Calculated properties

Crystal & Symmetry & Method & Result \\
\hline
AgPdScY & F$\bar{4}$3m, no. 216 & r²SCAN & per-atom electron population of the occupied Ag(4d) states 9.7; mean energy of the filled silver 4d states measured from the Fermi level -5.50 eV \\
CdHgK$_{2}$Br$_{6}$ & R3, no. 146 & r²SCAN+rVV10 & per-atom electron population of the occupied K(3p) states 6.0; K 3p-band center vs. VBM (occupied states) -12.21 eV; per-atom electron population of the occupied Hg(5d) states 10; Hg 5d-band center vs. VBM (occupied states) -5.69 eV; per-atom electron population of the occupied Cd(4d) states 10; Cd 4d-band center vs. VBM (occupied states) -7.41 eV \\
Cs$_{3}$HICl & P2$_{1}$/m, no. 11 & r²SCAN+rVV10 & per-atom electron population of the occupied Cs(5p) states 6.0; Cs 5p-band center vs. VBM (occupied states) -8.40 eV; per-atom electron population of the occupied H(1s) states 1.7; H 1s-band center vs. VBM (occupied states) -0.16 eV; per-atom electron population of the occupied I(5p) states 5.7; I 5p-band center vs. VBM (occupied states) -2.00 eV \\
GaZnPt & P4$_{2}$/mmc, no. 131 & r²SCAN & per-atom electron population of the occupied Ga(4p) states 2.3; mean energy of the filled gallium 4p states measured from the Fermi level -3.81 eV \\